- quartz (silica) [P3₂21], nearest-neighbor S_{O}–Zr_{Si} pair, charge +2, atom: Zr with 6 O at 1.89 to 2.49 Å and 1 S at 3.02 Å, part of the defect: PBEsol ΔSCF on r2SCAN geometries (remark: such values missed their lab check, which had only other elements) core-level Zr 3d binding-energy shift (relative to Zr on Si's site at charge 0) 2.70 eV
- amorphous Hf0.5Zr0.5O2 on amorphous SiO2, Zr atom (bonded to 5 O at 1.88 to 2.31 Å; 4.2 Å from the defect's centre; 2.0 Å into the amorphous Hf0.5Zr0.5O2 from the interface) at an O vacancy (charge +2; 5.6 Å into the amorphous Hf0.5Zr0.5O2 from the interface) in a stack: HSE06 ΔSCF (remark: atoms' shifts narrowly missed their lab check; one small model of the interface; includes a wider rearrangement of the stack) core-level Zr 3d binding-energy shift (relative to the same atom without the defect) 0.21 eV
- TiN(111)–Hf₀.₅Zr₀.₅O₂–TiN(111) sandwich structure with Hf₀.₅Zr₀.₅O₂ in the orthorhombic phase, Zr atom (bonded to 6 O at 2.08 to 2.40 Å and 1 F at 2.15 Å; bonded to the added F; 2.8 Å into the orthorhombic Hf0.5Zr0.5O2 from the electrode's outer plane that the polarization points towards) at F on O's site (1.1 Å outside the electrode's outer plane that the polarization points towards) in a stack: PBEsol ΔSCF on r2SCAN geometries (remark: atoms' shifts narrowly missed their lab check; one small model of the interface; includes a wider rearrangement of the stack; atoms move off their sites; the stack's own moments are left out; without the defect, a final state screened by an electron from the metal, up to 1 eV under the poorly screened one; a final state screened by an electron from the metal, up to 1 eV under the poorly screened one) core-level Zr 3d binding-energy shift (relative to the same atom without the defect) -0.06 eV, initial-state part of the Zr 3d shift (relative to the same atom without the defect) 0.19 eV, final-state (screening) part of the Zr 3d shift (relative to the same atom without the defect) -0.25 eV
- Hf0.5Zr0.5O2/SiO2 on Si(001), Zr atom (bonded to 6 O at 2.03 to 2.28 Å and 1 H at 2.05 Å; bonded to the added H; 5.0 Å into the amorphous Hf0.5Zr0.5O2 from the SiO2/Hf0.5Zr0.5O2 interface nearest the channel's upper face) at interstitial H (charge -1; 4.7 Å into the amorphous Hf0.5Zr0.5O2 from the SiO2/Hf0.5Zr0.5O2 interface nearest the channel's lower face) in a stack: HSE06 ΔSCF (remark: atoms' shifts narrowly missed their lab check; one small model of the interface; without the defect, a final state kept from drawing electrons into an empty level; a final state kept from drawing electrons into an empty level) core-level Zr 3d binding-energy shift (relative to the same atom without the defect) -0.43 eV
- ordered Hf₀.₅Zr₀.₅O₂ [Pc], nearest-neighbor C_{O}–La_{Hf} pair, polar orthorhombic phase, Hf and Zr in alternate (001) planes, charge +1, on the O site with 2 Hf at 2.12 to 2.24 Å and 2 Zr at 2.15 to 2.26 Å, atom: Zr with 6 O at 2.04 to 2.22 Å and 1 C at 2.36 Å, 2.4 Å from the defect: HSE06 ΔSCF on r2SCAN geometries (remark: such values missed their lab check, which had only other elements) core-level Zr 3d binding-energy shift (relative to the perfect crystal) -0.50 eV
- non-crystalline ZrO₂ layer over a non-crystalline Al₂O₃ underlayer, Zr atom (bonded to 6 O at 2.05 to 2.60 Å; 2.1 Å from the defect's centre; 1.6 Å into the amorphous ZrO2 from the interface) at an O vacancy (charge 0; 1.8 Å into the amorphous ZrO2 from the interface) in a stack: HSE06 ΔSCF (remark: atoms' shifts narrowly missed their lab check; one small model of the interface) core-level Zr 3d binding-energy shift (relative to the mean line inside the amorphous ZrO2 without the defect) -1.43 eV
- aluminum nitride, nearest-neighbor Zr_{Al}–V_{Al} pair, charge -2, atom: Zr with 5 N at 1.93 to 2.48 Å, part of the defect: PBEsol ΔSCF on r2SCAN geometries (remark: such values missed their lab check, which had only other elements) core-level Zr 3d binding-energy shift (relative to Zr on Al's site at charge +1) -1.77 eV
- monoclinic ZrO2 [P21/c], Al on Zr's site next to C on O's site, charge +1, on the O site with 3 Zr at 2.05 to 2.16 Å, atom: Zr with 6 O at 2.05 to 2.31 Å and 1 C at 2.39 Å, 2.2 Å from the defect: r2SCAN ΔSCF (remark: such values missed their lab check, which had only other elements) core-level Zr 3d binding-energy shift (relative to the perfect crystal) -0.57 eV, initial-state part of the Zr 3d shift (relative to the perfect crystal) -0.27 eV, final-state (screening) part of the Zr 3d shift (relative to the perfect crystal) -0.30 eV